Calculated properties

Calculations on BeCdTe$_4$Zn$_2$ (space group No. 8) with r²SCAN (remark: without LO-TO splitting) yield a maximum zone-center phonon frequency (no LO-TO splitting) of 436 cm⁻¹. Calculations on Cu$_4$GeHg$_2$S$_8$Si (space group No. 6) with CHGNet 0.3.0 (machine-learned potential) (remark: without LO-TO splitting) yield a maximum zone-center phonon frequency (no LO-TO splitting) of 355 cm⁻¹.